Calculated properties

Calculations on the TiZrAs$_2$Te$_2$(100) surface in Imm2 (7.2 Å slab) with PBEsol yield a specific surface energy of 1.2 J/m2.
Calculations on TaZr$_5$AsN$_5$ in P1 (dopants far apart) with LDA (remark: doubtful: it includes the strain energy of another functional's geometry) yield a binding energy E$_b$ of the defect pair (negative for attraction) of -1.162 eV.
With r2SCAN, we obtain for a Cr atom occupying a Ge lattice site (Cr$_{Ge}$) in Ni$_2$Ge in P6$_3$/mmc (Cr doping level: 16.7%) a DOS near E$_F$ (about ±0.4 eV) of 0.656 states/eV per atom, a spin polarization near E$_F$ of 13.88 %, a total spin magnetic moment of the cell of 3.893 μ_B and a maximum atom-resolved spin moment of 2.968 μ_B.
Calculations on Ge$_3$Ga$_2$Si$_{31}$ in Fmm2 (middle dopant pair) with HSE06 (remark: doubtful: it includes the strain energy of another functional's geometry) yield a binding energy E$_b$ of the defect pair (negative for attraction) of -0.128 eV.
Calculations on HgCd$_5$S$_3$Se$_3$ in Cm with r2SCAN yield an electron effective mass of 0.10 m₀.
With SevenNet-l3i5 (machine-learned potential), we obtain for a copper dopant on a ruthenium site in TbRuGa3 in Pm-3m (1 in every 6 substituted) a substitution energy of 0.2 eV.
With PBEsol, we obtain for a neutral Al vacancy (site 2 of 5) in Sc2InAl5N8 in Pm (32-atom cell, from the pure elements) a formation energy of 9.2 eV.
With rVV10, we obtain for Ga$_4$In$_4$Se$_7$Te in Pm a B$_0$ of 28 GPa.
With MS-B86bl, we obtain for a P atom occupying a vanadium lattice site (P$_{V}$) in V$_2$Sr$_3$O$_8$ in R$\bar{3}$m (substituted fraction x = 1/8) (remark: doubtful: it includes the strain energy of another functional's geometry) a substitution energy of -0.4 eV.
Calculations on the Ni$_5$Cr(110) surface in P4/mmm (6.9 Å slab) with optB86b-vdW (remark: doubtful) yield a work function of 5.0 eV.
Calculations on the TaTi$_8$(100) surface in I4/mmm (8.7 Å slab) with r2SCAN yield a work function of 3.3 eV.
Calculations on a neutral Sc-on-Zn antisite (Sc$_{Zn}$) (12-fold site) in Zn$_2$Sc in P6$_3$/mmc (36-atom host supercell) with HSE06 yield a DOS near E$_F$ (about ±0.4 eV) of 0.560 states/eV per atom.
With r2SCAN, we obtain for a neutral Zn vacancy in LaScZn4 in F-43m (24-atom cell, from the pure elements) a formation energy of 1.4 eV.
With PBEsol, we obtain for a Sb atom occupying a Mg lattice site (Sb$_{Mg}$) in MgCaLi$_2$Cl$_6$ in R3 (substituted fraction x = 1/4) a total spin magnetic moment of the cell of 1 μ_B and a maximum atom-resolved spin moment of 0.400 μ_B.
Calculations on the Ti$_2$Se$_3$(10$\bar{1}$1) surface in R$\bar{3}$c (10.3 Å slab) with r2SCAN+SOC yield a CBM depth below vacuum of 5.0 eV.
Calculations on a neutral vacancy on the Zr sublattice (V$_{Zr}$) (14-fold site) in Bi$_2$FeZr$_6$ in P31m (pure-element reservoirs, 27-atom supercell) with HSE06 (remark: doubtful: it includes the strain energy of another functional's geometry) yield a formation energy of 2.9 eV.